Calculated properties

| formula | space group | system | theory | V/N [A^3/atom] |
|---|---|---|---|---|
| Mg1 O1 Sc2 | R-3m, rhombohedral | - | SevenNet-l3i5 (machine-learned potential) | 17 |
| Al1 Ga1 Se2 | I4/mcm, tetragonal | - | r²SCAN | 24 |
| SnS2 | P21/c | - | r²SCAN+D3(BJ) | 27 |
| Al1 In2 N2 P1 | Imm2, orthorhombic | - | MS-PBEl | 17 |
| Ga1 Li1 Pt1 Ti1 | F-43m, cubic | - | TM | 14 |
| Si2 W1 Zr2 | P4/mbm, tetragonal | (001) in-plane biaxial strain of +2.4% | MACE-MPA-0 (machine-learned potential) | 17 |
| Ta4 V1 W5 | P4/mmm, tetragonal | - | PBEsol | 16 |
| NaRhAs | P213 | - | WC | 22 |